Computed values

Calculations on the breaking of the Zr-O bond in a cluster model of ZrO2, Zr(OH)2F-OZr(OH)3, by HF with H3O⁺ participation in the aqueous phase (1 M pre-complexed etchant, +3 explicit H2O, new metal-ligand bond forms first) with ωB97M-V/SMD//B3LYP-D4 (remark: this method missed its lab check; the change with temperature is unreliable; the metal has fewer neighbors than in many solids, so may react far more easily than its film; the metal may hold too few waters; ωB97M-V's barriers on metals are below measured ones; forms with a further bridge, which can be much lower, were left out) yield a ΔG‡ at 80 °C (maximum rise in G from the reactants or any prior minimum) of 52.7 kJ/mol and a per-bond log10 TST rate (rate in s⁻¹) for 1 M preassociated etchant at T = 80 °C of 5.1.
With DD-PBE0 on HSE06 geometries, we obtain for a Na–Na defect pair (Na_Mg–Na_Mg) in Mg1 O1 (space group Fm-3m, cubic) (spin-1/2 center with charge -1 and roughly C_2v symmetry) (remark: HSE06, which gave the structure, may spread the hole too far) a sum of Mg atomic spin populations of -0.02 electrons, a sum of Na atomic spin populations of 0.01 electrons and a sum of O atomic spin populations of 1.01 electrons.
With r2SCAN+rVV10, we obtain for the band of the bend of OH bonded to two Hf (the 3rd highest in wavenumber of 4 such; one mode per cell) at the reacting site after the step O-H* + SiH3(NSi2H6) → O-SiH3* + disilazane on hydroxylated m-HfO2(-111) (2.3 terminal OH and 2.3 μ-OH per nm²) (in-plane cell area of 1.3 nm²) (remark: such values missed their lab check in r2SCAN+rVV10; the product may have lower forms) a harmonic normal-mode frequency of 845 cm⁻¹ and a harmonic band position after H → D exchange of 613 cm⁻¹.
With HSE06 hybrid DFT, we obtain for S on O's site next to Zn on Ga's site in beta-Ga2O3 (space group C2/m) (charge 0, spin 1/2, on the Ga site with 4 O at a mean 1.84 Å and the O site with 3 Ga at a mean 1.91 Å, about Cs symmetry, nucleus: S with 1 Zn at 2.31 Å and 2 Ga at 2.31 to 2.32 Å, part of the defect and with the most spin) (remark: this charge is never the stable one; the isotropic part lacks core polarization) an isotropic hyperfine parameter a for ³³S of 19.9 MHz and an anisotropic ³³S hyperfine parameter b (A∥ = a + 2b) of 73.7 MHz.